Within PBEsol, In$_{3}$Al$_{2}$ScN$_{6}$ (#12) is found to have a static relative permittivity of 35.5.
Within PBE, HfZrTiSiO8 (I-4m2) is found to have a static relative permittivity of 18.6.
Within PBE, In$_{2}$GaScO$_{6}$ (#146) is found to have a static relative permittivity of 16.9.
CdHgZn2S4 (Pm) was studied in PBEsol (remark: doubtful), where its static relative permittivity equals 11.9.
Within PBEsol, Al$_{2}$BN$_{3}$ (#36) is found to have a static relative permittivity of 9.4.
Th$_{2}$SiGeO$_{8}$ (#119) was studied in PBEsol, where its static relative permittivity equals 13.9.
Bi$_{4}$O$_{4}$Br$_{3}$Cl (#107) was studied in PBE+D3(BJ), where its static relative permittivity equals 41.1.
Within PBE, Zr$_{2}$BiNaO$_{6}$ (#12) is found to have a static relative permittivity of 17.4.
Within PBE, STO (SrTiO$_{3}$) (#160) is found to have a static relative permittivity of 122.0. Experiment gives SrTiO3 (Pm-3m) a static permittivity of 310 (293 K).
wurtzite magnesium sulphide (#186) was studied in PBEsol, where its static relative permittivity equals 6.7. In experiments on MgS (rock salt, Fm-3m), the static permittivity is 11.
Within PBEsol, ZrSiC2 (R3m) (remark: doubtful) is found to have a static relative permittivity of 20.7.
Within PBE, zero-dimensional perovskite tetracesium lead hexabromide (#167) is found to have a static relative permittivity of 9.0.
Within PBE, ordered Si$_{1.5}$Ge$_{1.5}$N$_{4}$ (#6) is found to have a static relative permittivity of 9.1.
Within r²SCAN, hexagonal antiperovskite Ba$_{3}$NSb (remark: doubtful) is found to have a static relative permittivity of 35.3.
Within PBE, ordered Sn$_{0.5}$Ge$_{0.5}$O$_{2}$ (#119) (remark: doubtful) is found to have a static relative permittivity of 16.1.
zinc metastannate (ZnSnO$_{3}$) (#12) was studied in PBE, where its static relative permittivity equals 9.2.
Within r²SCAN, HfZrS4 (Pc) is found to have a static relative permittivity of 22.4.
H2CdO2 (P-3m1) was studied in PBE+D3(BJ), where its static relative permittivity equals 7.9.
Within r²SCAN, Li$_{3}$PSe$_{2}$S$_{2}$ (#42) is found to have a static relative permittivity of 7.2.
PZT 50/50 (Pb$_{2}$ZrTiO$_{6}$) (#38) was studied in PBE, where its static relative permittivity equals 89.0. When PbZr0.5Ti0.5O3 (alloy) is measured, the static permittivity is 625 (bulk ceramic).
Within PBEsol, potassium azide (KN$_{3}$) (#12) is found to have a static relative permittivity of 4.5. When KN3 (I4/mcm) is measured, the static permittivity is 6.9.
Within PBEsol, cesium hexachloropalladate(IV) (Cs$_{2}$PdCl$_{6}$) (#225) is found to have a static relative permittivity of 5.8.
Within PBEsol, ordered Sc$_{0.5}$Al$_{0.5}$N (#25) (remark: doubtful) is found to have a static relative permittivity of 48.6.
AlInS3 (R3c) was studied in PBEsol, where its static relative permittivity equals 18.0.
ordered AlSb$_{0.25}$As$_{0.75}$ (#215) was studied in PBEsol (remark: doubtful), where its static relative permittivity equals 12.6.
Within PBEsol, scandium tantalate (ScTaO$_{4}$) (#119) is found to have a static relative permittivity of 30.5.
Within PBE, GeSi$_{5}$ (#44) (remark: doubtful) is found to have a static relative permittivity of 13.7.
Within PBEsol, B1 lithium chloride is found to have a static relative permittivity of 11.4. As measured, it has a static permittivity of 11.05 (NaCl type).
Within PBE, SrPbS2O6 (Pm) is found to have a static relative permittivity of 25.8.
BaSbO$_{2}$Cl (#63) was studied in PBEsol, where its static relative permittivity equals 11.2.
Within PBEsol, cubic spinel zinc indate (remark: doubtful) is found to have a static relative permittivity of 11.1.
Within PBE, ordered Ba$_{0.75}$Sr$_{0.25}$S (#221) is found to have a static relative permittivity of 16.7.